Computed values

Ba2 F34 Mg11 Sb2 Tl2 [P1̄]
functional: r²SCAN
κL along a at 300 K (BTE, r2SCAN): 0.91 W m-1 K-1
lattice thermal conductivity along the b axis at 300 K (BTE, r2SCAN): 1.01 W m-1 K-1
κL,c(300 K) from DFT (r2SCAN) + phonon BTE: 1.08 W m-1 K-1
thermal-conductivity-weighted median phonon mean free path at 300 K from r2SCAN BTE calculations: 1.1 nm
isotopically pure average lattice thermal conductivity at 300 K (r2SCAN, BTE): 0.98 W m-1 K-1
proportion of heat-carrying phonon scattering due to four-phonon interactions in an r2SCAN BTE calculation at 300 K: 13.0 %

B2 Hf2 Re1 [P4/mbm]
functional: GGA-PBEsol
G: 181 GPa
E-modulus: 437 GPa

Hf3GeN [Cmcm]
functional: r2SCAN, for the best-conducting or the mean polarisation
remark: above a zero of ε1 at 1.27 eV that is too damped to count
lowest plasmon energy for the most conductive or the average polarisation: 19.62 eV

Mg2 O8 W3 [P2₁3]
functional: HSE
computed band gap: 2.39 eV

Na2TlBi3 [P-3m1]
functional: r2SCAN+rVV10
incompressibility: 22 GPa

Ga3 In1 N4 O1 Zn1 [R3m]
functional: r2SCAN+rVV10
formation energy per atom: -0.73 eV atom⁻¹

LiGeAsO5 [P-1], temperature: 300
functional: Boltzmann equation in the hybrid HSE06
orientationally averaged κph at T = 300 K from the BTE with HSE06 force constants: 16.91 W m-1 K-1
κL along the lowest-κL direction (HSE06, 300 K): 3.64 W m-1 K-1
lattice thermal conductivity anisotropy κ_max/κ_min at 300 K (HSE06): 6.5
HSE06 average phonon linewidth-to-frequency ratio at 300 K: 1.8 %
coherence (tunnelling) conductivity normalised to total κL at 300 K (HSE06 + BTE): 2.56 %

Be1 Ge1 Ti1 [P6₃/mmc]
functional: r²SCAN
G: 98 GPa
E-modulus: 236 GPa

Cs5SiBiAs2 [Pnma], (102) surface
functional: r²SCAN
remark: perhaps lowered by a distortion
specific surface energy: 0.18 J m-2

La2 O5 S2 Ti2 [I4/mmm]
functional: r²SCAN
crystallographic density Dx: 4.83 g cm⁻³
decomposition energy (negative if stable): 6 meV/atom
E_coh: 6.58 eV atom⁻¹

cinnabar mercury telluride
functional: r2SCAN+rVV10
crystallographic density Dx: 8.84 g cm⁻³
E_coh: 1.78 eV atom⁻¹
measured: HgTe (F-43m): density = 8.08 g/cm³ (single crystal, 298 K), cohesive energy = 295 kJ/mol (heats of formation)

Cu2 Te2 V1 [P3̄m1]
functional: HSE06+D3
largest site-resolved magnetic moment: 2.67 μB
saturation magnetisation μ_0M_s: 0.00 T
energy advantage of parallel spin alignment over the best alternative arrangement: -9 meV per magnetic atom